Task: estimate the PBEsol ΔSCF on r2SCAN+rVV10 geometries result for an N atom (in a molecule with no bond to the surface; bonded to 2 C and Zr; one of 3 alike) of intact adsorbed ZrCp(NMe2)3 on amorphous SiO$_{2}$ surface with Si-CH$_{3}$ species at an areal density of 4.1 nm⁻² (at a coverage of 0.69/nm²) (remark: its lab check passed, but had no case like this; one small patch, and a learned potential made the glass).
Answer: core-level N 1s binding energy (from the vacuum level of the adsorbate-free surface, calibrated to one measured line) 402.20 eV

Task: estimate the PBEsol ΔSCF on r2SCAN+rVV10 geometries result for an N atom (bonded to 3 C; one of 2 alike) of intact adsorbed 1,3-dimethylimidazol-2-ylidene on Ru(0001)-(1×1)-H with H in all fcc hollows (at a coverage of 0.99/nm²) (remark: its lab check passed, but had no case like this; at best metastable, as a reacted form is lower; the hole is probably overscreened in this small cell).
Answer: core-level N 1s binding energy (from the Fermi level, calibrated to one measured line) 400.80 eV

Task: estimate the PBEsol ΔSCF on r2SCAN geometries result for an N atom (bonded to 1 C at 1.37 Å, 2 Ti at 2.00 to 2.14 Å and 1 Hf at 2.44 Å; bonded to the added C; 1.2 Å outside the electrode's outer plane) at C on O's site (in the electrode's outer plane) in a stack of a-HfO$_{2}$ between two TiN(001) contacts (5.2 extra O/nm²) (remark: atoms' shifts narrowly missed their lab check; one small model of the interface; the stack has a lower, rebuilt form; includes a wider rearrangement of the stack; atoms move off their sites).
Answer: core-level N 1s binding energy (from the Fermi level, calibrated to one measured line) 397.08 eV, core-level N 1s binding-energy shift (relative to the mean line inside the electrode without the defect) -0.42 eV, initial-state part of the N 1s shift (relative to the mean line inside the electrode without the defect) -0.42 eV and final-state (screening) part of the N 1s shift (relative to the mean line inside the electrode without the defect) 0.00 eV

Q: What does RPBE ΔSCF on r2SCAN+rVV10 geometries give for an N atom (in C8H24N4Ta; bonded to 2 C and Ta, and to Mo of the surface; N-C 1.46 to 1.47 Å, N-Ta 2.15 Å, N-surface Mo 2.27 Å) of reacted Ta(NMe2)5 (split into C8H24N4Ta (on Mo) and C2H6N (on Mo)) on clean Mo(110) (at a coverage of 0.89/nm²) (remark: its lab check passed, but had no case like this; other products may be lower)?
A: The core-level N 1s binding energy (from the Fermi level, calibrated to one measured line) is 398.97 eV.

Q: What does r2SCAN ΔSCF on r2SCAN+rVV10 geometries give for an N atom (bonded to 2 C and Si, and to Al of the surface) of intact adsorbed SiH2(NMe2)2 on bare (110) face of NiAl (at a coverage of 1.08/nm²) (remark: its lab check passed, but had no case like this)?
A: The core-level N 1s binding energy (from the Fermi level, calibrated to one measured line) is 399.31 eV.

Q: What does PBEsol ΔSCF on r2SCAN+rVV10 geometries give for an N atom (bonded to 2 C and Sn; one of 3 alike) of intact adsorbed Sn(NMe2)4 on a-Si$_{3}$N$_{4}$ with 4.3 NH$_{2}$/nm² and 4.3 NH/nm² (at a coverage of 0.86/nm²) (remark: its lab check passed, but had no case like this; one small patch, and a learned potential made the glass; the surface is metastable, as it has a lower form; partly dissociated, with a bond stretched by over 18%; a bond of the surface opens)?
A: The core-level N 1s binding energy (from the vacuum level of the adsorbate-free surface, calibrated to one measured line) is 402.55 eV and the core-level N 1s binding-energy shift (relative to the substrate's own line) is 1.39 eV.

Task: estimate the r2SCAN ΔSCF on r2SCAN+rVV10 geometries result for a surface N atom (bonded to 3 H and Al; donating an H bond to N, donating an H bond to S; 0.1 Å above the adsorbate-free surface's top heavy atom) beside reacted H2S (split into SH (with no bond to the surface) and H (on N)) on AlN(10-10) slab with each top Al terminated by a single NH$_{2}$ and each top N by a single H (at a coverage of 1.08/nm²) (remark: its lab check passed, but had no case like this; other products may be lower).
Answer: core-level N 1s binding energy (from the vacuum level of the adsorbate-free surface, calibrated to one measured line) 403.84 eV, core-level N 1s binding-energy shift (relative to the substrate's own line) 2.98 eV, initial-state part of the N 1s shift (relative to the substrate's own line) 1.76 eV and final-state (screening) part of the N 1s shift (relative to the substrate's own line) 1.22 eV

Task: estimate the PBEsol ΔSCF on r2SCAN+rVV10 geometries result for an N atom (in C8H24N4Ta; bonded to 2 C and Ta, and to Ru of the surface; one of 2 alike) of reacted Ta(NMe2)5 (split into C8H24N4Ta (on Al and Ru), C2H5N (on Al and Ru) and H (on Ru)) on bare (110) face of RuAl (at a coverage of 1.00/nm²) (remark: its lab check passed, but had no case like this; other products may be lower).
Answer: core-level N 1s binding energy (from the Fermi level, calibrated to one measured line) 398.70 eV